Crystal  Symmetry  System  Theory  Remark  Electron affinity [eV]
potassium monouranate (K2UO4)  I4/mmm, No. 139  (001) surface plane, t_film = 19.8 Å  LDA+U  -  1.1
(10-10) KRhTe2 surface  P-3m1, No. 164  t_film = 10.6 Å  TM  -  3.9
(001) SnGe2 surface  Cmcm, No. 63  film thickness: 3.4 Å, termination: H  HSE06  -  3.9
LaCrOSe2  C2/m  (010) surface, 7.7 Å film  HSE06  -  3.5
Rb2PdH2  I4/mmm  (001) surface, 6.3 Å film  AM05  -  0.4
SrMg2As2  P-3m1  (11-20) surface, 13.2 Å film  r2SCAN  -  2.7
(010) Cd4S3Se surface  C2/m, No. 12  t_film = 7.7 Å  r2SCAN  -  4.7
In2ZrSe3  P21/m  sheet, 2 layers  HLE17  -  4.7
(010) In3Ga2As4Sb surface  Cm, No. 8  t_film = 8.5 Å  vdW-DF3-opt2  -  4.2
(010) Cs2BaCd2Te4 surface  C2/m, No. 12  t_film = 4.7 Å  PBEsol  -  2.3
(010) LaCoC2 surface  Cc, No. 9  t_film = 13.5 Å  r2SCAN  -  2.8
(100) Cu2InAlS2Se2 surface  C2, No. 5  t_film = 11.0 Å  r2SCAN  -  3.8
ZrP2O6F2  -  freestanding sheet  HISS  -  2.8
(100) K2NaI3 surface  Immm, No. 71  t_film = 4.8 Å  HSE06  -  1.8
(110) Cd2SSe surface  I-42d, No. 122  t_film = 8.4 Å  HISS  -  3.9
(100) Rb2NaMnF6 surface  I4/mmm, No. 139  t_film = 5.9 Å  HSE06  -  2.8
(110) LiHTe surface  Pmc2_1, No. 26  t_film = 7.4 Å  PBEsol  -  2.5
(010) laurionite-type SrHOI surface  -  t_film = 4.2 Å  PBEsol+D3(BJ)  -  1.1
BiSF  P3m1, No. 156  freestanding sheet, 2 ML  r²SCAN+D3(BJ)  doubtful  6.0
Hf2SnS5Se  -  freestanding sheet  vdW-DF3-opt2  -  5.7
barium copper sulfide fluoride (BaCuSF)  -  thin film exposing the (100) face, thickness of about 8 Å, with substitution of the outermost F by Br  optB86b-vdW  -  3.3
(010) Zn5S2SeTe2 surface  Cm, No. 8  t_film = 8.1 Å  PBEsol  -  3.5
(11-20) Mg2Cd2S3Te surface  P3m1, No. 156  t_film = 10.5 Å  sX-LDA  -  3.9
(010) SrAuBiSe3 surface  P2_1/m, No. 11  t_film = 12.2 Å  LDA  -  4.3